First-principles data

| compound | symmetry | system | functional | result |
|---|---|---|---|---|
| intermetallic FePd₃Cu(001) | #63 | 7.7-Å-thick slab | EAM (force field) | surface energy 1.66 J/m2 |
| LaY₂Lu₃N₆ (lanthanum yttrium lutetium nitride) | #12 | - | PBEsol | shear modulus (Hill average) 119.9 GPa; Young's modulus (Hill average) 290.1 GPa; highest zone-centre vibration of the computed cell 567.5 cm⁻¹; Poisson's ratio (Hill average) 0.210; longitudinal speed of sound in a polycrystal 6.040 km/s; transverse speed of sound in a polycrystal 3.660 km/s |
| PbNbO3 | Pm-3m | In substituting for Pb, 25% In | HSE12s | density of states within about 0.4 eV of the Fermi level 0.248 states/eV per atom |
| La3RhAl3Sn2 | P31m | Ge substituting for Sn, 1 in 6 | PET-OMAD-S (machine-learned potential) | substitution energy -0.26 eV |